Simulation summary

1. reaction Ru(tmm)(CO)3(g) + H2(g) → Ru(s) + 2 C2H4(g) + 3 CO(g), tmm: trimethylenemethane: rev-vdW-DF2 (remark: this method missed its lab check, putting depositions too far uphill) reaction energy without zero-point or thermal corrections 2.69 eV, reaction free energy ΔG(T = 200 °C, pi = 1 bar for each gas) 0.31 eV, reaction free energy ΔG(T = 300 °C, pi = 1 bar for each gas) -0.17 eV, reaction free energy ΔG(T = 400 °C, pi = 1 bar for each gas) -0.64 eV
2. the reaction Ni(dmap)2(g) + Si2H6(g) → NiSi2(s) + 2 CH3N(CH3)CH2C(CH3)O(g) + 4 H2(g), dmap: 1-dimethylamino-2-propoxide: RPBE//rev-vdW-DF2 (remark: this method missed its lab check, putting depositions too far uphill) reaction energy without zero-point or thermal corrections -0.91 eV, reaction free energy ΔG(T = 200 °C, pi = 1 bar for each gas) -4.14 eV, reaction free energy ΔG(T = 300 °C, pi = 1 bar for each gas) -4.72 eV, reaction free energy ΔG(T = 400 °C, pi = 1 bar for each gas) -5.31 eV
3. reaction Rh(acac)3(g) + 3/2 CH3CH2OH(g) → Rh(s) + 3 Hacac(g) + 3/2 CH3CHO(g), Hacac: acetylacetone (enol), acac: acetylacetonate: rev-vdW-DF2 (remark: this method missed its lab check, putting depositions too far uphill) reaction energy without zero-point or thermal corrections 0.50 eV, reaction free energy ΔG(T = 200 °C, pi = 1 bar for each gas) -1.58 eV, reaction free energy ΔG(T = 300 °C, pi = 1 bar for each gas) -1.96 eV, reaction free energy ΔG(T = 400 °C, pi = 1 bar for each gas) -2.32 eV
4. reaction 2 Ru(chd)(CO)3(g) + Si3H8(g) → Ru2Si3(s) + 2 C6H6(g) + 6 CO(g) + 6 H2(g), chd: 1,3-cyclohexadiene: optB88-vdW//rev-vdW-DF2 (remark: this method missed its lab check, putting depositions too far uphill) reaction energy without zero-point or thermal corrections 1.65 eV, reaction free energy ΔG(T = 200 °C, pi = 1 bar for each gas) -5.86 eV, reaction free energy ΔG(T = 300 °C, pi = 1 bar for each gas) -7.23 eV, reaction free energy ΔG(T = 400 °C, pi = 1 bar for each gas) -8.59 eV
5. overall ALD reaction Mo(CO)6(g) + 3 H2O2(g) → Mo(s) + 3 CO2(g) + 3 CO(g) + 3 H2O(g): RPBE//rev-vdW-DF2 (remark: this method missed its lab check, putting depositions too far uphill) reaction energy without zero-point or thermal corrections -8.03 eV, reaction free energy ΔG(T = 200 °C, pi = 1 bar for each gas) -11.33 eV, reaction free energy ΔG(T = 300 °C, pi = 1 bar for each gas) -11.97 eV, reaction free energy ΔG(T = 400 °C, pi = 1 bar for each gas) -12.61 eV
6. reaction Sc(MeCp)3(g) + 3 [Al(CH3)2Cl]2(g) → Al3Sc(s) + 3 Al(CH3)Cl2(g) + 9/2 cyclo[C(CH2)CHCHCHCH](g) + 21/2 H2(g): r2SCAN+rVV10//rev-vdW-DF2 (remark: this method missed its lab check, putting depositions too far uphill) reaction energy without zero-point or thermal corrections 17.68 eV, reaction free energy ΔG(T = 200 °C, pi = 1 bar for each gas) 7.36 eV, reaction free energy ΔG(T = 300 °C, pi = 1 bar for each gas) 5.65 eV, reaction free energy ΔG(T = 400 °C, pi = 1 bar for each gas) 3.93 eV
7. reaction Co(CO)3(NO)(g) + 2 SiH4(g) → CoSi2(s) + 3 CO(g) + 3/2 H2(g) + NH3(g) + H2O(g): optB88-vdW//rev-vdW-DF2 (remark: this method missed its lab check, putting depositions too far uphill) reaction energy without zero-point or thermal corrections -1.81 eV, reaction free energy ΔG(T = 200 °C, pi = 1 bar for each gas) -3.70 eV, reaction free energy ΔG(T = 300 °C, pi = 1 bar for each gas) -4.13 eV, reaction free energy ΔG(T = 400 °C, pi = 1 bar for each gas) -4.56 eV
8. reaction Cu(hfac)(vtms)(g) + 7/3 [AlH(CH3)2]3(g) → CuAl2(s) + Al(hfac)(CH3)2(g) + 4 Al(CH3)3(g) + vtms(g) + 7/2 H2(g), hfac: hexafluoroacetylacetonate, vtms: vinyltrimethylsilane, SiC5H12: r2SCAN+rVV10//rev-vdW-DF2 (remark: this method missed its lab check, putting depositions too far uphill) reaction energy without zero-point or thermal corrections 0.73 eV, reaction free energy ΔG(T = 200 °C, pi = 1 bar for each gas) -3.76 eV, reaction free energy ΔG(T = 300 °C, pi = 1 bar for each gas) -4.61 eV, reaction free energy ΔG(T = 400 °C, pi = 1 bar for each gas) -5.46 eV
9. reaction Ni(iPr-dad)2(g) + 2 SiH2Cl2(g) → NiSi(s) + SiCl2(g) + 2 CH3CN(g) + 5 C2H2(g) + 2 HCN(g) + 8 H2(g) + 2 HCl(g), iPr-dad: 1,4-diisopropyl-1,4-diazabutadiene: r2SCAN+rVV10//rev-vdW-DF2 (remark: this method missed its lab check, putting depositions too far uphill) reaction energy without zero-point or thermal corrections 23.77 eV, reaction free energy ΔG(T = 200 °C, pi = 1 bar for each gas) 9.29 eV, reaction free energy ΔG(T = 300 °C, pi = 1 bar for each gas) 6.78 eV, reaction free energy ΔG(T = 400 °C, pi = 1 bar for each gas) 4.25 eV
10. reaction RhH(PF3)4(g) + AlI3(g) + H2(g) → RhAl(s) + 4 PF3(g) + 3 HI(g): RPBE//rev-vdW-DF2 (remark: this method missed its lab check, putting depositions too far uphill) reaction energy without zero-point or thermal corrections 2.10 eV, reaction free energy ΔG(T = 200 °C, pi = 1 bar for each gas) -1.09 eV, reaction free energy ΔG(T = 300 °C, pi = 1 bar for each gas) -1.68 eV, reaction free energy ΔG(T = 400 °C, pi = 1 bar for each gas) -2.26 eV
11. the reaction Ir(EtCp)(CO)2(g) → Ir(s) + 19/20 cyclo[C(CHCH3)CHCHCHCH](g) + 2 CO(g) + 7/20 CH4(g): optB88-vdW//rev-vdW-DF2 (remark: this method missed its lab check, putting depositions too far uphill) reaction energy without zero-point or thermal corrections 1.87 eV, reaction free energy ΔG(T = 200 °C, pi = 1 bar for each gas) 0.02 eV, reaction free energy ΔG(T = 300 °C, pi = 1 bar for each gas) -0.32 eV, reaction free energy ΔG(T = 400 °C, pi = 1 bar for each gas) -0.66 eV
12. the reaction 3 Ir(C2H4)2Cp(g) + 5/2 Si2H6(g) → Ir3Si5(s) + 3 CpH(g) + 6 C2H4(g) + 6 H2(g): RPBE//rev-vdW-DF2 (remark: this method missed its lab check, putting depositions too far uphill) reaction energy without zero-point or thermal corrections -6.13 eV, reaction free energy ΔG(T = 200 °C, pi = 1 bar for each gas) -12.30 eV, reaction free energy ΔG(T = 300 °C, pi = 1 bar for each gas) -13.50 eV, reaction free energy ΔG(T = 400 °C, pi = 1 bar for each gas) -14.69 eV
13. reaction 7/2 [Al(N(CH3)2)3]2(g) + TiF4(g) → Al3Ti(s) + 4 Al(N(CH3)2)2F(g) + 13 CH3NCH2(g) + 13/2 H2(g): optB88-vdW//rev-vdW-DF2 (remark: this method missed its lab check, putting depositions too far uphill) reaction energy without zero-point or thermal corrections 25.24 eV, reaction free energy ΔG(T = 200 °C, pi = 1 bar for each gas) 8.00 eV, reaction free energy ΔG(T = 300 °C, pi = 1 bar for each gas) 4.93 eV, reaction free energy ΔG(T = 400 °C, pi = 1 bar for each gas) 1.85 eV
14. reaction TaBr5(g) + 7/3 [AlCl3]2(g) + 7 H2(g) → Al3Ta(s) + 5/3 AlBr3(g) + 14 HCl(g): r2SCAN+rVV10//rev-vdW-DF2 (remark: this method missed its lab check, putting depositions too far uphill) reaction energy without zero-point or thermal corrections 15.39 eV, reaction free energy ΔG(T = 200 °C, pi = 1 bar for each gas) 11.49 eV, reaction free energy ΔG(T = 300 °C, pi = 1 bar for each gas) 10.70 eV, reaction free energy ΔG(T = 400 °C, pi = 1 bar for each gas) 9.92 eV
15. gas-to-solid reaction forming one NbSi2(s) from NbBr5(g) and 9/2 SiH3CH3(g), with 5/2 SiBr2(g), 27/4 H2(g) and 9/2 CH3(g) as by-products: optB88-vdW//rev-vdW-DF2 (remark: this method missed its lab check, putting depositions too far uphill) reaction energy without zero-point or thermal corrections 11.48 eV, reaction free energy ΔG(T = 200 °C, pi = 1 bar for each gas) 5.50 eV, reaction free energy ΔG(T = 300 °C, pi = 1 bar for each gas) 4.43 eV, reaction free energy ΔG(T = 400 °C, pi = 1 bar for each gas) 3.35 eV
16. reaction 5 NiAl(s) + Ni(PF3)4(g) → 4 AlF3(s) + 3 Ni2P(s) + AlP(s): RPBE//rev-vdW-DF2 (remark: this method missed its lab check, putting depositions too far uphill) reaction energy without zero-point or thermal corrections -14.41 eV, reaction free energy ΔG(T = 200 °C, pi = 1 bar for each gas) -12.73 eV, reaction free energy ΔG(T = 300 °C, pi = 1 bar for each gas) -12.39 eV, reaction free energy ΔG(T = 400 °C, pi = 1 bar for each gas) -12.05 eV
17. the reaction 4 CoAl(s) + Co(iPr-dad)2(g) → 4 AlN(s) + 5 Co(s) + 8 C(s) + 8 CH4(g), iPr-dad: 1,4-diisopropyl-1,4-diazabutadiene: r2SCAN+rVV10//rev-vdW-DF2 (remark: this method missed its lab check, putting depositions too far uphill) reaction energy without zero-point or thermal corrections -13.73 eV, reaction free energy ΔG(T = 200 °C, pi = 1 bar for each gas) -18.50 eV, reaction free energy ΔG(T = 300 °C, pi = 1 bar for each gas) -19.35 eV, reaction free energy ΔG(T = 400 °C, pi = 1 bar for each gas) -20.18 eV
18. the reaction TaCl5(g) + 9/2 SiH3N(CH3)2(g) → TaSi2(s) + 9/2 CH3NCH2(g) + 5/2 SiCl2(g) + 9 H2(g): rev-vdW-DF2 (remark: this method missed its lab check, putting depositions too far uphill) reaction energy without zero-point or thermal corrections 8.36 eV, reaction free energy ΔG(T = 200 °C, pi = 1 bar for each gas) 0.77 eV, reaction free energy ΔG(T = 300 °C, pi = 1 bar for each gas) -0.57 eV, reaction free energy ΔG(T = 400 °C, pi = 1 bar for each gas) -1.92 eV
19. reaction Pt(acac)2(g) + SiH3CH3(g) → PtSi(s) + 2 CH3C(O)CHCCH2(g) + HCHO(g) + 2 H2(g) + H2O(g), acac: acetylacetonate: optB88-vdW//rev-vdW-DF2 (remark: this method missed its lab check, putting depositions too far uphill) reaction energy without zero-point or thermal corrections 3.05 eV, reaction free energy ΔG(T = 200 °C, pi = 1 bar for each gas) -0.44 eV, reaction free energy ΔG(T = 300 °C, pi = 1 bar for each gas) -1.07 eV, reaction free energy ΔG(T = 400 °C, pi = 1 bar for each gas) -1.70 eV
20. the reaction 20 CoSi2(s) + Co(iPr-amd)2(g) → Si3N4(s) + 21 CoSi(s) + 16 SiC(s) + 17 H2(g), iPr-amd: N,N'-diisopropylacetamidinate: optB88-vdW//rev-vdW-DF2 (remark: this method missed its lab check, putting depositions too far uphill) reaction energy without zero-point or thermal corrections -11.30 eV, reaction free energy ΔG(T = 200 °C, pi = 1 bar for each gas) -22.59 eV, reaction free energy ΔG(T = 300 °C, pi = 1 bar for each gas) -24.18 eV, reaction free energy ΔG(T = 400 °C, pi = 1 bar for each gas) -25.77 eV
21. the reaction 3 Mo(PF3)6(g) + 2 SiHCl3(g) → Mo3Si(s) + SiCl4(g) + 18 PF3(g) + 2 HCl(g): rev-vdW-DF2 (remark: this method missed its lab check, putting depositions too far uphill) reaction energy without zero-point or thermal corrections 9.41 eV, reaction free energy ΔG(T = 200 °C, pi = 1 bar for each gas) -4.31 eV, reaction free energy ΔG(T = 300 °C, pi = 1 bar for each gas) -6.89 eV, reaction free energy ΔG(T = 400 °C, pi = 1 bar for each gas) -9.42 eV